Computed values

LAK + Boltzmann transport with a constant relaxation time predicts that heazlewoodite-type Ni3Se2 (r2SCAN structure) (remark: the same calculation in r2SCAN missed its lab check on Hall coefficients for a constant mean free path) has a low-field ordinary Hall constant at 295 K for a field applied along the a direction (positive if hole-like) of -1.66 ×10⁻¹⁰ m³/C, a 295 K low-field ordinary Hall coefficient (B along c, electrons negative, holes positive) of -1.26 ×10⁻¹⁰ m³/C and an ordinary R_H at 295 K (low-field limit, directional average, negative if electron-like) of -1.53 ×10⁻¹⁰ m³/C.